Relaxed structures from a DFT study of NbN (Fm-3m); in biaxial tension in (110)

They can include metastable forms, forms that only their symmetry keeps from distorting, and reference structures, such as a clean host or a free molecule. Many lattices were held, and may come from another functional.

The crystal (NbN), relaxed in r2SCAN with its biaxial tensile strain held at 0.8% and its other strains free:
{"group": "Immm", "cell": {"a": 3.095, "b": 3.144, "c": 4.446}, "sites": [["N", "2c", 0, 0, 0.5], ["Nb", "2a", 0, 0, 0]]}

The crystal (NbN), relaxed in r2SCAN with its biaxial tensile strain held at 2% and its other strains free:
{"group": "Immm", "cell": {"a": 3.063, "b": 3.182, "c": 4.499}, "sites": [["N", "2c", 0, 0, 0.5], ["Nb", "2a", 0, 0, 0]]}

The crystal (NbN), relaxed in r2SCAN with its biaxial tensile strain held at 4% and its other strains free:
{"group": "Immm", "cell": {"a": 3.012, "b": 3.244, "c": 4.588}, "sites": [["N", "2c", 0, 0, 0.5], ["Nb", "2a", 0, 0, 0]]}

The crystal (NbN), relaxed in r2SCAN with its biaxial tensile strain held at 6% and its other strains free:
{"group": "Immm", "cell": {"a": 2.958, "b": 3.306, "c": 4.676}, "sites": [["N", "2c", 0, 0, 0.5], ["Nb", "2a", 0, 0, 0]]}

The crystal (NbN), relaxed in r2SCAN with its biaxial tensile strain held at 8% and its other strains free:
{"group": "Immm", "cell": {"a": 2.892, "b": 3.369, "c": 4.764}, "sites": [["N", "2c", 0, 0, 0.5], ["Nb", "2a", 0, 0, 0]]}

The crystal (NbN), relaxed in r2SCAN with its biaxial tensile strain held at 7% and its other strains free:
{"group": "Immm", "cell": {"a": 2.928, "b": 3.338, "c": 4.72}, "sites": [["N", "2c", 0, 0, 0.5], ["Nb", "2a", 0, 0, 0]]}

The crystal (NbN), relaxed in r2SCAN with its biaxial tensile strain held at 10% and its other strains free:
{"group": "Immm", "cell": {"a": 2.836, "b": 3.431, "c": 4.852}, "sites": [["N", "2c", 0, 0, 0.5], ["Nb", "2a", 0, 0, 0]]}

The crystal (NbN), relaxed in r2SCAN with its biaxial tensile strain held at 7.5% and its other strains free:
{"group": "Immm", "cell": {"a": 2.911, "b": 3.353, "c": 4.742}, "sites": [["N", "2c", 0, 0, 0.5], ["Nb", "2a", 0, 0, 0]]}

The crystal (NbN), relaxed in r2SCAN with its biaxial tensile strain held at 12% and its other strains free:
{"group": "Immm", "cell": {"a": 2.799, "b": 3.493, "c": 4.941}, "sites": [["N", "2c", 0, 0, 0.5], ["Nb", "2a", 0, 0, 0]]}

The crystal (NbN), relaxed in r2SCAN with its biaxial tensile strain held at 14% and its other strains free:
{"group": "Immm", "cell": {"a": 2.774, "b": 3.556, "c": 5.029}, "sites": [["N", "2c", 0, 0, 0.5], ["Nb", "2a", 0, 0, 0]]}

The crystal (NbN), relaxed in r2SCAN with its biaxial tensile strain held at 16% and its other strains free:
{"group": "Immm", "cell": {"a": 2.754, "b": 3.618, "c": 5.117}, "sites": [["N", "2c", 0, 0, 0.5], ["Nb", "2a", 0, 0, 0]]}

The crystal (NbN), relaxed in r2SCAN with its biaxial tensile strain held at 18% and its other strains free:
{"group": "Immm", "cell": {"a": 2.739, "b": 3.681, "c": 5.205}, "sites": [["N", "2c", 0, 0, 0.5], ["Nb", "2a", 0, 0, 0]]}

The crystal (NbN), relaxed in r2SCAN with its biaxial tensile strain held at 20% and its other strains free:
{"group": "Immm", "cell": {"a": 2.727, "b": 3.743, "c": 5.293}, "sites": [["N", "2c", 0, 0, 0.5], ["Nb", "2a", 0, 0, 0]]}

The crystal (NbN), relaxed in r2SCAN with its biaxial tensile strain held at 22% and its other strains free:
{"group": "Immm", "cell": {"a": 2.717, "b": 3.805, "c": 5.382}, "sites": [["N", "2c", 0, 0, 0.5], ["Nb", "2a", 0, 0, 0]]}

The crystal (NbN), relaxed in r2SCAN with its biaxial tensile strain held at 24% and its other strains free:
{"group": "Immm", "cell": {"a": 2.709, "b": 3.868, "c": 5.47}, "sites": [["N", "2c", 0, 0, 0.5], ["Nb", "2a", 0, 0, 0]]}

The crystal (NbN), relaxed in r2SCAN with its biaxial tensile strain held at 28% and its other strains free:
{"group": "Immm", "cell": {"a": 2.674, "b": 3.993, "c": 5.646}, "sites": [["N", "2c", 0, 0, 0.5], ["Nb", "2a", 0, 0, 0]]}

The crystal (NbN), relaxed in r2SCAN with its biaxial tensile strain held at 30% and its other strains free:
{"group": "Immm", "cell": {"a": 2.654, "b": 4.055, "c": 5.735}, "sites": [["N", "2c", 0, 0, 0.5], ["Nb", "2a", 0, 0, 0]]}

The crystal (NbN), relaxed in r2SCAN with its biaxial tensile strain held at 32% and its other strains free:
{"group": "Immm", "cell": {"a": 2.636, "b": 4.117, "c": 5.823}, "sites": [["N", "2c", 0, 0, 0.5], ["Nb", "2a", 0, 0, 0]]}

The crystal (NbN), relaxed in r2SCAN with its biaxial tensile strain held at 26% and its other strains free:
{"group": "Immm", "cell": {"a": 2.694, "b": 3.93, "c": 5.558}, "sites": [["N", "2c", 0, 0, 0.5], ["Nb", "2a", 0, 0, 0]]}

The crystal (NbN), relaxed in PBEsol with its biaxial tensile strain held at 0.8% and its other strains free:
{"group": "Immm", "cell": {"a": 3.074, "b": 3.122, "c": 4.416}, "sites": [["N", "2c", 0, 0, 0.5], ["Nb", "2a", 0, 0, 0]]}

The crystal (NbN), relaxed in PBEsol with its biaxial tensile strain held at 2% and its other strains free:
{"group": "Immm", "cell": {"a": 3.043, "b": 3.159, "c": 4.468}, "sites": [["N", "2c", 0, 0, 0.5], ["Nb", "2a", 0, 0, 0]]}

The crystal (NbN), relaxed in PBEsol with its biaxial tensile strain held at 4% and its other strains free:
{"group": "Immm", "cell": {"a": 2.993, "b": 3.221, "c": 4.556}, "sites": [["N", "2c", 0, 0, 0.5], ["Nb", "2a", 0, 0, 0]]}

The crystal (NbN), relaxed in PBEsol with its biaxial tensile strain held at 6% and its other strains free:
{"group": "Immm", "cell": {"a": 2.941, "b": 3.283, "c": 4.643}, "sites": [["N", "2c", 0, 0, 0.5], ["Nb", "2a", 0, 0, 0]]}

The crystal (NbN), relaxed in PBEsol with its biaxial tensile strain held at 8% and its other strains free:
{"group": "Immm", "cell": {"a": 2.884, "b": 3.345, "c": 4.731}, "sites": [["N", "2c", 0, 0, 0.5], ["Nb", "2a", 0, 0, 0]]}

The crystal (NbN), relaxed in PBEsol with its biaxial tensile strain held at 10% and its other strains free:
{"group": "Immm", "cell": {"a": 2.822, "b": 3.407, "c": 4.819}, "sites": [["N", "2c", 0, 0, 0.5], ["Nb", "2a", 0, 0, 0]]}

The crystal (NbN), relaxed in PBEsol with its biaxial tensile strain held at 12% and its other strains free:
{"group": "Immm", "cell": {"a": 2.787, "b": 3.469, "c": 4.906}, "sites": [["N", "2c", 0, 0, 0.5], ["Nb", "2a", 0, 0, 0]]}

The crystal (NbN), relaxed in PBEsol with its biaxial tensile strain held at 14% and its other strains free:
{"group": "Immm", "cell": {"a": 2.76, "b": 3.531, "c": 4.994}, "sites": [["N", "2c", 0, 0, 0.5], ["Nb", "2a", 0, 0, 0]]}

The crystal (NbN), relaxed in PBEsol with its biaxial tensile strain held at 16% and its other strains free:
{"group": "Immm", "cell": {"a": 2.741, "b": 3.593, "c": 5.081}, "sites": [["N", "2c", 0, 0, 0.5], ["Nb", "2a", 0, 0, 0]]}

The crystal (NbN), relaxed in PBEsol with its biaxial tensile strain held at 18% and its other strains free:
{"group": "Immm", "cell": {"a": 2.726, "b": 3.655, "c": 5.169}, "sites": [["N", "2c", 0, 0, 0.5], ["Nb", "2a", 0, 0, 0]]}

The crystal (NbN), relaxed in PBEsol with its biaxial tensile strain held at 20% and its other strains free:
{"group": "Immm", "cell": {"a": 2.714, "b": 3.717, "c": 5.257}, "sites": [["N", "2c", 0, 0, 0.5], ["Nb", "2a", 0, 0, 0]]}

The crystal (NbN), relaxed in PBEsol with its biaxial tensile strain held at 22% and its other strains free:
{"group": "Immm", "cell": {"a": 2.702, "b": 3.779, "c": 5.344}, "sites": [["N", "2c", 0, 0, 0.5], ["Nb", "2a", 0, 0, 0]]}

The crystal (NbN), relaxed in PBEsol with its biaxial tensile strain held at 24% and its other strains free:
{"group": "Immm", "cell": {"a": 2.691, "b": 3.841, "c": 5.432}, "sites": [["N", "2c", 0, 0, 0.5], ["Nb", "2a", 0, 0, 0]]}

The crystal (NbN), relaxed in PBEsol with its biaxial tensile strain held at 28% and its other strains free:
{"group": "Immm", "cell": {"a": 2.652, "b": 3.965, "c": 5.607}, "sites": [["N", "2c", 0, 0, 0.5], ["Nb", "2a", 0, 0, 0]]}

The crystal (NbN), relaxed in PBEsol with its biaxial tensile strain held at 30% and its other strains free:
{"group": "Immm", "cell": {"a": 2.634, "b": 4.027, "c": 5.695}, "sites": [["N", "2c", 0, 0, 0.5], ["Nb", "2a", 0, 0, 0]]}

The crystal (NbN), relaxed in PBEsol with its biaxial tensile strain held at 32% and its other strains free:
{"group": "Immm", "cell": {"a": 2.613, "b": 4.089, "c": 5.782}, "sites": [["N", "2c", 0, 0, 0.5], ["Nb", "2a", 0, 0, 0]]}

The crystal (NbN), relaxed in PBEsol with its biaxial tensile strain held at 26% and its other strains free:
{"group": "Immm", "cell": {"a": 2.672, "b": 3.903, "c": 5.52}, "sites": [["N", "2c", 0, 0, 0.5], ["Nb", "2a", 0, 0, 0]]}

The crystal (NbN), relaxed in RPBE with its biaxial tensile strain held at 0.8% and its other strains free:
{"group": "Immm", "cell": {"a": 3.117, "b": 3.166, "c": 4.477}, "sites": [["N", "2c", 0, 0, 0.5], ["Nb", "2a", 0, 0, 0]]}

The crystal (NbN), relaxed in RPBE with its biaxial tensile strain held at 2% and its other strains free:
{"group": "Immm", "cell": {"a": 3.085, "b": 3.204, "c": 4.531}, "sites": [["N", "2c", 0, 0, 0.5], ["Nb", "2a", 0, 0, 0]]}

The crystal (NbN), relaxed in RPBE with its biaxial tensile strain held at 4% and its other strains free:
{"group": "Immm", "cell": {"a": 3.035, "b": 3.267, "c": 4.62}, "sites": [["N", "2c", 0, 0, 0.5], ["Nb", "2a", 0, 0, 0]]}

The crystal (NbN), relaxed in RPBE with its biaxial tensile strain held at 6% and its other strains free:
{"group": "Immm", "cell": {"a": 2.982, "b": 3.329, "c": 4.708}, "sites": [["N", "2c", 0, 0, 0.5], ["Nb", "2a", 0, 0, 0]]}

The crystal (NbN), relaxed in RPBE with its biaxial tensile strain held at 8% and its other strains free:
{"group": "Immm", "cell": {"a": 2.922, "b": 3.392, "c": 4.797}, "sites": [["N", "2c", 0, 0, 0.5], ["Nb", "2a", 0, 0, 0]]}

The crystal (NbN), relaxed in RPBE with its biaxial tensile strain held at 10% and its other strains free:
{"group": "Immm", "cell": {"a": 2.863, "b": 3.455, "c": 4.886}, "sites": [["N", "2c", 0, 0, 0.5], ["Nb", "2a", 0, 0, 0]]}

The crystal (NbN), relaxed in RPBE with its biaxial tensile strain held at 12% and its other strains free:
{"group": "Immm", "cell": {"a": 2.828, "b": 3.518, "c": 4.975}, "sites": [["N", "2c", 0, 0, 0.5], ["Nb", "2a", 0, 0, 0]]}

The crystal (NbN), relaxed in RPBE with its biaxial tensile strain held at 14% and its other strains free:
{"group": "Immm", "cell": {"a": 2.803, "b": 3.581, "c": 5.064}, "sites": [["N", "2c", 0, 0, 0.5], ["Nb", "2a", 0, 0, 0]]}

The crystal (NbN), relaxed in RPBE with its biaxial tensile strain held at 16% and its other strains free:
{"group": "Immm", "cell": {"a": 2.785, "b": 3.643, "c": 5.153}, "sites": [["N", "2c", 0, 0, 0.5], ["Nb", "2a", 0, 0, 0]]}

The crystal (NbN), relaxed in RPBE with its biaxial tensile strain held at 18% and its other strains free:
{"group": "Immm", "cell": {"a": 2.769, "b": 3.706, "c": 5.241}, "sites": [["N", "2c", 0, 0, 0.5], ["Nb", "2a", 0, 0, 0]]}

The crystal (NbN), relaxed in RPBE with its biaxial tensile strain held at 20% and its other strains free:
{"group": "Immm", "cell": {"a": 2.758, "b": 3.769, "c": 5.33}, "sites": [["N", "2c", 0, 0, 0.5], ["Nb", "2a", 0, 0, 0]]}

The crystal (NbN), relaxed in RPBE with its biaxial tensile strain held at 22% and its other strains free:
{"group": "Immm", "cell": {"a": 2.747, "b": 3.832, "c": 5.419}, "sites": [["N", "2c", 0, 0, 0.5], ["Nb", "2a", 0, 0, 0]]}

The crystal (NbN), relaxed in RPBE with its biaxial tensile strain held at 24% and its other strains free:
{"group": "Immm", "cell": {"a": 2.737, "b": 3.895, "c": 5.508}, "sites": [["N", "2c", 0, 0, 0.5], ["Nb", "2a", 0, 0, 0]]}

The crystal (NbN), relaxed in RPBE with its biaxial tensile strain held at 28% and its other strains free:
{"group": "Immm", "cell": {"a": 2.702, "b": 4.02, "c": 5.686}, "sites": [["N", "2c", 0, 0, 0.5], ["Nb", "2a", 0, 0, 0]]}

The crystal (NbN), relaxed in RPBE with its biaxial tensile strain held at 30% and its other strains free:
{"group": "Immm", "cell": {"a": 2.684, "b": 4.083, "c": 5.774}, "sites": [["N", "2c", 0, 0, 0.5], ["Nb", "2a", 0, 0, 0]]}

The crystal (NbN), relaxed in RPBE with its biaxial tensile strain held at 32% and its other strains free:
{"group": "Immm", "cell": {"a": 2.668, "b": 4.146, "c": 5.863}, "sites": [["N", "2c", 0, 0, 0.5], ["Nb", "2a", 0, 0, 0]]}

The crystal (NbN), relaxed in RPBE with its biaxial tensile strain held at 26% and its other strains free:
{"group": "Immm", "cell": {"a": 2.722, "b": 3.958, "c": 5.597}, "sites": [["N", "2c", 0, 0, 0.5], ["Nb", "2a", 0, 0, 0]]}
